Calculations on C28H20CuN6O8S2 (P-1, triclinic) with r2SCAN+rVV10 yield an average QTAIM charge of Cu of 1.16 e, an average QTAIM charge of C of 0.23 e, an average QTAIM charge of O of -0.86 e, an average QTAIM charge of N of -0.76 e, an average QTAIM charge of H of 0.17 e and an average QTAIM charge of S of 0.28 e.
With r²SCAN, we obtain for Hf6C3O2N (C2/m) an average volume per atom of 12.2 Å^3/atom.
With r²SCAN, we obtain for GdAuIn (P-62m, hexagonal) (remark: metallic, and in good metals electrons carry most of the heat) a ratio of bulk to shear moduli (K/G) of 2.58, a compressional wave velocity of 3.51 km s⁻¹, a vt of 1.77 km s⁻¹, a mean sound speed of 1.99 km s⁻¹, a Debye temperature θD of 207 K and a κ_min of 0.48 W m-1 K-1.
Calculations on PtAg5Zn6 (Immm) with r²SCAN yield a Pt 5d PDOS at EF (states/eV/Pt atom) of 0.22, an Ag 4d PDOS at EF (states/eV/Ag atom) of 0.036 and a Zn 3d PDOS at EF (states/eV/Zn atom) of 0.005.
With r2SCAN+U, we obtain for Li2BiPuO6 (R-3, rhombohedral) a lithium electric field gradient (Vzz) of 0.138 ×10²¹ V/m², an EFG asymmetry parameter η at the Li site of 0.00, a magnitude of e²qQ/h at the Li site of 0.134 MHz, a maximum lithium nuclear quadrupole resonance (NQR) frequency of 0.067 MHz, a bismuth electric field gradient (Vzz) of -13.8 ×10²¹ V/m² and an EFG asymmetry parameter η at the Bi site of 0.00.
Calculations on La3Ga4Al7 (C2/m, monoclinic) with r²SCAN yield an average QTAIM charge of La of 1.26 e, an average QTAIM charge of Ga of -1.53 e and an average QTAIM charge of Al of 0.33 e.
With r2SCAN+rVV10, we obtain for C28H26N2Te2 (P-1, triclinic) an average atomic basin volume of carbon from Bader analysis of 10.7 Å^3, an average atomic basin volume of hydrogen from Bader analysis of 7.0 Å^3, an average atomic basin volume of nitrogen from Bader analysis of 11.8 Å^3 and an average atomic basin volume of tellurium from Bader analysis of 35.7 Å^3.
Calculations on Y8GeSe4S3 (R-3m) with r²SCAN yield a reflectivity at 450 nm of 21 %, a reflectivity at 550 nm of 24 %, a reflectivity at 633 nm of 40 % and a reflectivity at 650 nm of 47 %.
With r2SCAN+rVV10, we obtain for AuAlTe2 (Pccm, orthorhombic) a bulk modulus B0 of 20 GPa.
With r²SCAN, we obtain for HfTi2SnC (P4/mmm, tetragonal) a magnitude of e²qQ/h at the Ti site of 70.6 MHz, a maximum titanium nuclear quadrupole resonance (NQR) frequency of 15.0 MHz, a tin electric field gradient (Vzz) of 5.51 ×10²¹ V/m², an EFG asymmetry parameter η at the Sn site of 0.11, a carbon electric field gradient (Vzz) of 0.62 ×10²¹ V/m² and an EFG asymmetry parameter η at the C site of 0.07.
Calculations on dimolybdenum nitride (Pbcn, orthorhombic) with r²SCAN yield a shear modulus of 122 GPa, a Young's modulus E of 324 GPa, a Poisson's ratio σ of 0.32, a D_calc of 9.36 g/cm³, a B of 307 GPa and an A^U of 0.87. When Mo2N (cubic, Fm-3m) is measured, the density is 9.46 g/cm³ (298 K). When Mo2N (fcc, Fm-3m) is measured, the Young's modulus is 401 GPa (film, nanoindentation). When Mo2N (phase not stated) is measured, the bulk modulus is 301 GPa.
With r²SCAN, we obtain for Y2MnB10 (Pbam, orthorhombic) a number of 4d electrons per yttrium atom in filled states of 1.7, a DOS-weighted average of E − EF over occupied Y 4d states of -4.26 eV, a number of 3d electrons per manganese atom in filled states of 5.7, a DOS-weighted average of E − EF over occupied Mn 3d states of -2.69 eV, a number of 2p electrons per boron atom in filled states of 2.5 and a DOS-weighted average of E − EF over occupied B 2p states of -5.15 eV.
With r2SCAN shifted to the HSE06 gap, we obtain for Ba2MgGa2P4 (C2/m, monoclinic) a calculated absorption edge offset above Eg of 0.45 eV, an absorption threshold for vertical transitions at α = 10 μm⁻¹ of 2.34 eV, a direct-transition absorption coefficient α(589 nm) of 4.2 per μm and an ideal solar conversion efficiency of a 0.5 micron thick PV cell without phonon-assisted absorption of 18.0 %.
Calculations on Sr2Ni3PdAs4 (P-4m2, tetragonal) with r²SCAN yield a strontium electric field gradient (Vzz) of 0.29 ×10²¹ V/m², an EFG asymmetry parameter η at the Sr site of 0.86, a magnitude of e²qQ/h at the Sr site of 2.10 MHz and a maximum strontium nuclear quadrupole resonance (NQR) frequency of 0.329 MHz.
Calculations on Ag3UI2Cl6 (C2/m, monoclinic) with r2SCAN+U yield an electron m* (∥ b) of 7.3 m_e and an electron effective mass in a direction tilted 25 degrees from the perpendicular to the ab plane of 36 m_e.
With r2SCAN+rVV10, we obtain for SbS24Cl3 (R3m, rhombohedral) a S–S nearest-neighbor distance of 2.05 Å and a nearest-neighbour Sb–Cl distance of 2.38 Å.